Computed values

Within PET-OMAD-S (machine-learned potential), a neutral H interstitial in Ni3Al5 (P4/mmm) (32-atom cell, Al-rich) is found to have a defect formation enthalpy ΔH_f of 0.53 eV.
A neutral Na monovacancy in NaLiPt₄ (F-43m) (24-atom supercell, referenced to the pure elements) was studied in DFT-PBE, where its defect formation enthalpy ΔH_f equals 2.27 eV.
A neutral Se antisite on the S site in Mn₂SSe (R-3m) (28-atom supercell, referenced to the pure elements) was studied in PET-OMat-S (machine-learned potential), where its defect formation enthalpy ΔH_f equals 0.37 eV.
Within PET-OMat-S (machine-learned potential), a neutral Se-on-Hf antisite (next to 3 S and 3 Se) in Hf2ZrS3Se3 (P3m1) (36-atom cell, from the pure elements) (remark: doubtful: it includes the strain energy of another functional's geometry) is found to have a defect formation enthalpy ΔH_f of 5.29 eV.
Within rev-vdW-DF2, a neutral W monovacancy in WMoSe₄ (Pmmn) (24-atom supercell, referenced to the pure elements) is found to have a defect formation enthalpy ΔH_f of 4.67 eV.
Within DFT-PBEsol, a neutral Si antisite on the C site in Si₇C (P-4m2) (supercell size: 32 atoms, chemical potential limit: C-rich) (remark: doubtful) is found to have a defect formation enthalpy ΔH_f of -1.75 eV.
Within MACE-MPA-0 (machine-learned potential), a neutral O interstitial in GaAl₅N₆ (P3m1) (48-atom supercell, referenced to the pure elements) is found to have a defect formation enthalpy ΔH_f of 1.25 eV.
A neutral Se monovacancy in AgSe (F-43m) (supercell size: 32 atoms, chemical potential limit: Se-rich) was studied in PET-OMAD-S (machine-learned potential), where its defect formation enthalpy ΔH_f equals 0.30 eV.
A neutral As self-interstitial in Ga₂Al₂P₃As (Pm) (32-atom supercell, referenced to the pure elements) was studied in r2SCAN+D3(BJ) (remark: doubtful: it includes the strain energy of another functional's geometry), where its defect formation enthalpy ΔH_f equals 4.35 eV.
A neutral F self-interstitial in rhombohedral AlF₃ (supercell size: 32 atoms, chemical potential limit: Al-rich) was studied in SevenNet-l3i5 (machine-learned potential), where its defect formation enthalpy ΔH_f equals 6.24 eV.
Within rev-vdW-DF2, a neutral Se monovacancy (next to 3 W) in HfWS₂Se₂ (P3m1) (24-atom supercell, referenced to the pure elements) is found to have a defect formation enthalpy ΔH_f of 3.73 eV.
A neutral Si monovacancy (next to 3 Ge, 3 Mo, 2 Si and 2 W) in W₂MoGeSi₅ (Fmm2) (27-atom supercell, referenced to the pure elements) was studied in DFT (LDA), where its defect formation enthalpy ΔH_f equals 2.55 eV.